When ordered Ba0.5Sr1.5Au2Sn (C2, monoclinic) is calculated with SCAN+rVV10 (remark: doubtful: it includes the strain energy of another functional's geometry), the energy of mixing from Ba2Au2Sn and Sr2Au2Sn in the Immm structure is 7.384 meV/atom.